First-principles data

With RPBE, we obtain for the aluminum indium nitride AlIn2N3 (#36) (remark: doubtful: it includes the strain energy of another functional's geometry) a mixing energy relative to AlN and InN in the P63mc structure of 17.65 meV/atom.

With RPBE, we obtain for the aluminum indium nitride Al5InN6 (#157) (remark: doubtful: it includes the strain energy of another functional's geometry) a mixing energy relative to AlN and InN in the P63mc structure of 24.19 meV/atom.

With PET-MAD-S 1.6 (machine-learned potential), we obtain for Al3InN4 (P3m1) (remark: doubtful: the cell and its end members may not have kept one structure) a mixing energy relative to AlN and InN in the P63mc structure of 89.56 meV/atom.

With MACE-MPA-0 (machine-learned potential), we obtain for the aluminum indium nitride AlInN2 (#156) (remark: doubtful: the cell and its end members may not have kept one structure) a mixing energy relative to AlN and InN in the P63mc structure of 104.8 meV/atom.